Calculated properties

| Formula | Symmetry | System | Theory | Remark | Result |
|---|---|---|---|---|---|
| amorphous GaZnO_x (Ga/Zn = 1/2) | - | O atom (neighbours Zn at 1.92 Å (which has 4 O), Zn at 1.93 Å (4 O), Zn at 2.02 Å (3 O), Zn at 2.06 Å (5 O); 3.53 Å from the defect) at an O vacancy (charge 0; the missing O was bonded to 1 Ga and 3 Zn; nearest metals Zn at 1.7 Å, Zn at 1.8 Å, Zn at 1.9 Å, Ga at 3.0 Å and Zn at 3.2 Å), 1 eV broadening, energies calibrated against the measured ZnO peak | r2SCAN with a full core hole | such values missed their lab check; a learned potential made the glass; includes a lasting rearrangement of the glass | onset of the O K-edge absorption (where the cross-section reaches 0.25 Mb) 531.85 eV; centroid of the O K-edge absorption (over 528 to 548 eV) 538.67 eV; peak energy of the O K-edge absorption (1st of 2 peaks) 537.3 eV; peak energy of the O K-edge absorption (2nd of 2 peaks) 545.8 eV |
| O vacancy–H complex in the interface region of Al₂O₃ on the Ga-terminated (001) surface of GaAs | - | 0.1 Å into the amorphous Al2O3 from interface 1, the upper cation-terminated (001) face of GaAs against Al2O3 | HISS | one site in one model; includes a wider rearrangement of the stack; a lower structure may be missing; its depth differs with its charge; not checked against measurements | binding energy (positive if bound) relative to a free H atom (Fermi level at the VBM of GaAs) 2.90 eV; binding energy (positive if bound) relative to a free H atom (Fermi level at mid-gap of GaAs) 2.09 eV |
| alpha-cristobalite SiO₂ (101) surface carrying 4.9 × 10¹⁴ single silanols/cm² | - | band of the rock of CH3 bonded to Si (the highest in wavenumber of 3 such; 2 modes per cell) at the reacting site after the step O-H* + SiMe3(OEt) → O-SiMe2(OEt)* + CH4, A_cell = 1.6 nm² | rev-vdW-DF2 | not checked against measurements; the product may have lower forms | infrared intensity (per cell, field normal to the surface) 21 km/mol |
| interstitial H near the Si₃N₄/GaN interfaces on both polar faces | - | 2.5 Å inside GaN from interface 2, where its N face (0001̄) meets Si₃N₄, charge +1 geometry bonded to 1 N, charge -1 geometry bonded to 2 Ga | HSE06 | one site in one model; shallow levels aren't counted | stable charge with the Fermi level at the VBM of GaN 1 e; stable charge with the Fermi level at the CBM of GaN -1 e |
| hydrogen-passivated (2×1) reconstruction of the silicon (001) surface, outside the reaction site | - | reaction P(SiH3)3(g) → P(SiH3)2* + SiH3* (dissociative adsorption) at neighbouring atoms of two dimers in one row (bare Si and bare Si), lateral cell area of 2.36 nm² | rev-vdW-DF2//r2SCAN+rVV10 | r2SCAN+rVV10 missed its lab check on barriers; a lower path may exist | activation barrier (from the adsorbed state) 0.13 eV; transition-state energy (relative to the separated reactants) -1.45 eV; reverse barrier 1.38 eV |
| the reaction N2H4* → 2 NH2* on Ru(0001) precovered with 1.9 (MeCp) per nm² | - | 1.59 nm² cell | harmonic transition-state theory on RPBE//rev-vdW-DF2 | any barrier to entering the layer is left out | log10 of the reaction probability per collision from the gas (300 °C, if the layer doesn't block it) -4.8 |
| rock salt AlN with Be on 4.17% of the cation sites and Ti on 4.17% of the cation sites | - | stress-free, one quasi-random Al44Be2Ti2N48 cell | r2SCAN+rVV10 | this method missed its lab check | energy relative to the wurtzite phase 287.9 meV per formula unit |
| amorphous InGaZnO₄ surface with 6.9 OH groups per nm² | - | band of the O-H stretch of hydrogen-bonded OH bonded to In and Zr (one mode per cell) at the reacting site before the step O-ZrCl3* + H2O → O-ZrCl2(OH)* + HCl (earlier: ZrCl4 binds at O-H and loses Cl as HCl), A_cell = 1.2 nm² | PBEsol | not checked against measurements; one small patch, and a learned potential made the glass; other bonds also changed, which the equation doesn't show; rough, from few k-points | infrared intensity (per cell, summed over both in-plane directions) 1700 km/mol |
| LaF3(0001) | - | ligand transfer F* + HfCl4 → Cl* + HfFCl3, which hands Cl to a top La atom (originally bonded to 9 F), 1.33 nm² cell | transition-state theory on rev-vdW-DF2//r2SCAN+rVV10 | r2SCAN+rVV10 missed its lab check on barriers; a higher saddle may lie on the way; a lower path may exist; the products lie above the transition state | log10 of the rate constant of crossing the barrier in s⁻¹ (from the adsorbed state, 150 °C) 7.1; log10 of the rate constant of crossing the barrier in s⁻¹ (from the adsorbed state, 250 °C) 8.2; log10 of the rate constant of crossing the barrier in s⁻¹ (from the adsorbed state, 350 °C) 8.9 |
| amorphous Ga-Zn oxide (Ga:Zn = 1:1) | - | O atom (bonded to 1 Ga and 2 Zn; 3.00 Å from the defect) at an O vacancy holding two H (charge 0; as two H on metals; the missing O was bonded to 2 Ga and 1 Zn; nearest metals Ga at 1.8 Å, Zn at 2.0 Å, Zn at 3.0 Å, Zn at 3.1 Å and Ga at 3.2 Å) | HSE06 on r2SCAN geometries | such values missed their lab check; a learned potential made the glass; includes a lasting rearrangement of the glass | quadrupole coupling C_Q of ¹⁷O 5.66 MHz |
| thermal ALD of NiSi on Ni/Si-terminated NiSi(010) (axes b < a < c) from Ni(CH2CHCH2)Cp, then Si2Cl6, then H2 | - | doses: 10 Pa for 2 s then 100 Pa for 10 s then 100 Pa for 10 s, with 5 s purges | a mean-field microkinetic model on rev-vdW-DF2 (worse than guessing on published processes) | this model missed its lab check; growth from the precursor alone may be false; the precursor already loosens a ligand as it lands; the model has no sink for the precursor's carbon, so any that stays limits growth; saturation is unsure, as dense layers rebuild the surface; no growth of NiSi, with solid C favoured; that may be false, as this functional puts deposition too far uphill; not yet steady; a gap in growth may be false, as a full layer can jam in the model | net Ni growth per cycle (200 °C) 0.020 atoms/nm²; net Si growth per cycle (200 °C) 0.0093 atoms/nm² |
| α-Ga2O3 | R-3c | C on O's site, charge -1, 1 unpaired electron, no free-carrier scattering, 1e20 defects/cm³, 300 K, relaxation-time approximation | PBEsol (partly with r2SCAN force constants) + T-matrix and Boltzmann transport | the same calculation in r2SCAN missed its lab check on dopants that give free carriers; the defect's scattering is probably a little low; leaves out scattering by the defect's spin or reorientation; the change in the bonds probably reaches beyond the atoms calculated | phonon frequency (below which 50% of the heat is carried) 2.4 THz; phonon mean free path (below which 50% of the heat is carried) 64 nm |
| (0001)-oriented wurtzite Ga₀.₆₇Sc₀.₃₃N between shorted (111)-oriented palladium electrodes | - | 8-cation-layer monodomain film, minority cations ordered in zigzag chains, sharp interfaces, fcc Pd electrodes strained to the film lattice, layer index increasing in the direction of the polarization | r2SCAN+rVV10 | not checked against measurements | density of states at the Fermi level in cation plane 1 0.036 per eV per cation; density of states at the Fermi level in cation plane 2 0.0052 per eV per cation; density of states at the Fermi level in cation plane 3 0.00075 per eV per cation; density of states at the Fermi level in cation plane 4 0.00015 per eV per cation; density of states at the Fermi level in cation plane 5 0.00030 per eV per cation; density of states at the Fermi level in cation plane 6 0.0014 per eV per cation |
| (0001) surface of β-Si₃N₄ bearing 6.0 NH₂ and 6.0 NH per square nanometer | - | band of the Si-N stretch of NH2 bonded to Si (mixed with the motion of the slab's own bonds; 9 modes per cell), A_cell = 1.5 nm² | r2SCAN+rVV10 | not checked against measurements | infrared intensity (per cell, field normal to the surface) 200 km/mol |
| gaseous CaF2 | - | name: calcium difluoride | binary-encounter-Bethe (BEB) theory on Hartree-Fock orbitals with an ωB97M-V threshold | this method missed its lab check | peak total electron-impact ionization cross section 5.24 Å² |
| reaction 5 TaCl5(g) + 7/2 H2(g) + 6 NH3(g) → Ta5N6(s) + 25 HCl(g) | - | - | rev-vdW-DF2 | this method missed its lab check, putting depositions too far uphill | electronic reaction energy 10.84 eV; reaction free energy with each gas at 1 bar (200 °C) 3.06 eV; reaction free energy with each gas at 1 bar (300 °C) 1.82 eV; reaction free energy with each gas at 1 bar (400 °C) 0.55 eV |